When O-site N in amorphous Ga-Zn mixed oxide ([Ga]:[Zn] = 2:1) (O site, originally CN = 4 with r(Ga–O) = 1.85, 1.92 Å and r(Zn–O) = 2.20, 2.24 Å) is calculated with r2SCAN (remark: a learned potential made the glass; not checked against measurements, and a related check on crystals missed; one site in one model; may include the glass's own relaxation), the E(+1/-1) - E_VBM is 0.81 eV.
We ran r2SCAN+rVV10 on Ga vacancy in freestanding monolayer GaS (remark: such values missed their lab check) and found that its E(+2/+1) - E_VBM is -0.88 eV, its E_CBM - E(+2/+1) is 3.69 eV, its vacuum-referenced (+2/+1) charge transition level is -7.38 eV, its E(-1/-2) - E_VBM is 3.16 eV, its E_CBM - E(-1/-2) is -0.36 eV and its vacuum-referenced (-1/-2) charge transition level is -3.33 eV.
When a Cd atom occupying a Ga lattice site in gallium nitride (GaN) (total magnetic moment 1 μB for q = 0 and 0 μB for q = -1) is calculated with DD-r2SCAN, the E(0/-1) - E_VBM is 0.72 eV and the E_CBM - E(0/-1) is 2.97 eV. When GaN (P63mc) is measured, the defect level above the valence band is 0.55 eV (for Cd, acceptor).
When interstitial B in rutile TiO2 (space group P42/mnm) is calculated with DD-RSH-CAM (remark: a lower state may be missing; this method missed its lab check), the E(+3/+2) - E_VBM is 3.37 eV and the E_CBM - E(+3/+2) is 0.70 eV.
When a C atom occupying a N lattice site in β-silicon nitride (N site, CN = 3 (Si), d_avg = 1.73 Å, M = 0 μB (q = +1), 1 μB (q = 0)) is calculated with r2SCAN (remark: this method missed its lab check), the E(+1/0) - E_VBM is 0.31 eV and the E_CBM - E(+1/0) is 4.68 eV.
When Hf_W–H_ad complex in free-standing monolayer 2H-WSe₂ is calculated with rev-vdW-DF2 (remark: the same atoms are lower as another defect; such values missed their lab check), the E(0/-1) - E_VBM is 0.50 eV, the E_CBM - E(0/-1) is 1.10 eV and the vacuum-referenced (0/-1) charge transition level is -4.81 eV.
When a vacancy of N in Si2N2O (space group Cmc21) (net spin 1 μB at charge 0 and 0 μB at charge -1) is calculated with DD-r2SCAN (remark: the same atoms are lower as another defect), the E(0/-1) - E_VBM is 4.62 eV and the E_CBM - E(0/-1) is 3.42 eV.
When As on Hf's site in monoclinic HfO2 (space group P21/c) (net spin 1 μB at charge 0 and 0 μB at charge -1) is calculated with HSE06 (remark: one charge is never the lowest (negative U)), the E(0/-1) - E_VBM is 1.88 eV and the E_CBM - E(0/-1) is 3.84 eV.
When P on Li's site in ferroelectric LiNbO3 (space group R3c) is calculated with HSE06 (remark: the host's gap is unsure), the E(+4/+2) - E_VBM is 3.69 eV, the E_CBM - E(+4/+2) is 1.54 eV, the E(+2/+1) - E_VBM is 4.44 eV, the E_CBM - E(+2/+1) is 0.79 eV, the E(+1/0) - E_VBM is 4.92 eV and the E_CBM - E(+1/0) is 0.31 eV.
We ran DD-r2SCAN on a complex of a Zn substitutional and a B substitutional in silicon (Si) (total magnetic moment 1 μB for q = 0 and 0 μB for q = -1) (remark: the spin is unsure) and found that its E(0/-1) - E_VBM is 0.23 eV and its E_CBM - E(0/-1) is 0.92 eV.
We ran rev-vdW-DF2 on Bi adatom on freestanding monolayer 1T-HfSe₂ (remark: such values missed their lab check) and found that its E(+2/+1) - E_VBM is -0.04 eV, its E_CBM - E(+2/+1) is 0.61 eV, its vacuum-referenced (+2/+1) charge transition level is -5.74 eV, its E(+1/0) - E_VBM is 0.18 eV, its E_CBM - E(+1/0) is 0.38 eV and its vacuum-referenced (+1/0) charge transition level is -5.51 eV.
When a Bi atom occupying a Ga lattice site in monoclinic gallium oxide (at the 4i position with 6 O nearest neighbours at 2.00 Å on average) is calculated with HSE06 (remark: spin-orbit coupling matters here, and is left out; a charge may not be stable; the host's gap may be too narrow), the E(+2/+1) - E_VBM is 2.01 eV, the E_CBM - E(+2/+1) is 2.21 eV, the E(+1/0) - E_VBM is 2.10 eV and the E_CBM - E(+1/0) is 2.13 eV.
We ran DD-RSH-CAM on In on Si's site in GeSi3 (space group P-4m2) (an ordered alloy, on the 2g site with 2 Si + 2 Ge neighbours at a mean 2.38 Å) (remark: may be too deep; this method missed its lab check) and found that its E(0/-1) - E_VBM is 0.21 eV and its E_CBM - E(0/-1) is 0.68 eV.
When a Mg atom occupying a Cd lattice site in zinc-blende cadmium sulfide is calculated with DD-RSH-CAM (remark: a charge may not be stable), the E(+2/0) - E_VBM is 0.12 eV and the E_CBM - E(+2/0) is 2.56 eV.
We ran dielectric-dependent range-separated hybrid r2SCAN on Ge on In's site beside a vacancy of Se in free-standing monolayer InSe (remark: such values missed their lab check) and found that its E(+1/0) - E_VBM is 1.48 eV, its E_CBM - E(+1/0) is 1.70 eV, its vacuum-referenced (+1/0) charge transition level is -5.47 eV, its E(0/-1) - E_VBM is 2.01 eV, its E_CBM - E(0/-1) is 1.17 eV and its vacuum-referenced (0/-1) charge transition level is -4.94 eV.
We ran DD-r2SCAN on interstitial B in 4H-SiC (space group P63mc) (net spin 0 μB at charge +1 and 1 μB at charge 0, in a metastable form at charge +1) (remark: one charge is never the lowest (negative U)) and found that its E(+1/0) - E_VBM is 2.13 eV and its E_CBM - E(+1/0) is 1.37 eV.
When an Ir atom occupying a B lattice site in h-boron nitride is calculated with HSE06 (remark: spin-orbit coupling matters here, and is left out; less sure for a partly filled d or f shell; a charge may not be stable; the host's gap may be too narrow), the E(+2/+1) - E_VBM is 0.26 eV and the E_CBM - E(+2/+1) is 5.26 eV.
We ran r2SCAN+rVV10 with HSE06 band edges + a hydrogenic model with r2SCAN's band mass on a Cl atom occupying a Te lattice site in rhombohedral germanium telluride (remark: spin-orbit coupling matters here, and is left out; this method missed its lab check) and found that its E(+1/0) - E_VBM is 0.72 eV and its E_CBM - E(+1/0) is 0.00 eV.
When Bi on Ge's site next to a vacancy of Ge in diamond-cubic Ge (space group Fd-3m) (net spin 1 μB at charge -2 and 0 μB at charge -3) is calculated with r2SCAN (remark: depends on the cell's size; one charge would lose its carrier to a band; this method missed its lab check), the E(-2/-3) - E_VBM is 0.47 eV and the E_CBM - E(-2/-3) is -0.02 eV.
When an excess Zn atom dissolved in porous OSG (SiCOH) at two methyl groups per three Si (averaged over the lowest-energy site in each cell) is calculated with r2SCAN+rVV10 on r2SCAN geometries (remark: not checked against measurements; the glass is a bond-switching model), the E(+2/+1) - E_VBM is 1.99 eV and the E(+1/0) - E_VBM is 2.11 eV.
We ran r2SCAN on N on O's site in amorphous InGaZnO4 (cooled at 3 K/ps) (at an O site originally bonded to Ga at 1.87 Å, Zn at 2.06 Å, In at 2.12 Å) (remark: a learned potential made the glass; not checked against measurements, and a related check on crystals missed; one site in one model) and found that its E(+1/-1) - E_VBM is 0.48 eV.
When a Ru atom occupying a W lattice site in tungstenite (tungsten disulfide) (space group P6₃/mmc) is calculated with r2SCAN+rVV10 with HSE06 band edges (remark: less sure for a partly filled d or f shell; a lower state may be missing), the E(0/-1) - E_VBM is 1.34 eV and the E_CBM - E(0/-1) is 0.24 eV.
When a single oxygen atom adsorbed on a suspended SnO monolayer is calculated with rev-vdW-DF2 (remark: one charge is never the lowest in HSE06 (negative U); such values missed their lab check), the E(0/-1) - E_VBM is 2.21 eV, the E_CBM - E(0/-1) is 0.83 eV, the vacuum-referenced (0/-1) charge transition level is -3.37 eV, the E(-1/-2) - E_VBM is 1.93 eV, the E_CBM - E(-1/-2) is 1.12 eV and the vacuum-referenced (-1/-2) charge transition level is -3.66 eV.
We ran HSE06 on an adatom of Sb on free-standing monolayer 2H-MoS2 (remark: such values missed their lab check) and found that its E(+1/0) - E_VBM is 0.86 eV, its E_CBM - E(+1/0) is 1.36 eV, its vacuum-referenced (+1/0) charge transition level is -5.51 eV, its E(0/-1) - E_VBM is 2.48 eV, its E_CBM - E(0/-1) is -0.26 eV and its vacuum-referenced (0/-1) charge transition level is -3.90 eV.